Simulation summary

[RPBE-D3//r2SCAN+rVV10] N2/GaAs(110) adsorption system with a bare substrate, adsorbed as the whole molecule, 0.74 per square nanometre (remark: the same calculation in r2SCAN+rVV10 missed its lab check): electronic adsorption energy ΔE_ads, exothermic negative = -0.11 eV
[r2SCAN with a full core hole] amorphous In-Zn oxide (In:Zn = 5:1), O atom (neighbours Zn at 1.93 Å (which has 4 O), In at 2.12 Å (6 O), In at 2.15 Å (6 O), Zn at 2.16 Å (5 O)), defect-free, quenched sample 7, 1 eV broadening, energy scale calibrated to ZnO's measured peak (remark: such values missed their lab check; a learned potential made the glass): O K-edge XANES onset energy at σ = 0.25 Mb = 531.81 eV, intensity-weighted mean energy of the O K-edge absorption (528–548 eV) = 538.51 eV, position of the 1st of 3 absorption peaks at the O K edge = 533.6 eV, E_peak (O K-edge XAS, 2nd of 3 peaks) = 536.8 eV, O K-edge absorption peak energy (3rd of 3 peaks) = 539.5 eV
[RPBE on rescaled r2SCAN geometries] Rh2Si [#62], brittle cleavage parallel to the (100) crystallographic plane, Co2Si prototype, lattice parameters b < a < c, cut across a 0.72 Å interplanar gap, each side ending in Rh (remark: not checked against measurements): relaxed W_sep (1×1 cell, total for the two surfaces) = 3.73 J/m2, rigid decohesion energy (sum over both surfaces, no relaxation) = 4.13 J/m2, maximum traction under rigid separation (estimated at the r2SCAN peak-traction opening) = 26.4 GPa
[r2SCAN+rVV10] H/Si(110), neutral Ga atom on Si's site, calculated in a cell of 1.25 square nanometers: Hirshfeld charge of the Ga atom (in the top atomic layer) = 0.04 e, Hirshfeld charge of the Ga atom (in the second atomic layer) = 0.00 e, Hirshfeld charge of the Ga atom (in the third atomic layer) = -0.01 e, Hirshfeld charge of the Ga atom (in the fourth atomic layer) = -0.01 e, Hirshfeld charge of the Ga atom (in the sixth atomic layer) = -0.01 e, Hirshfeld charge of the Ga atom (in the top atomic layer, without that site's H) = 0.13 e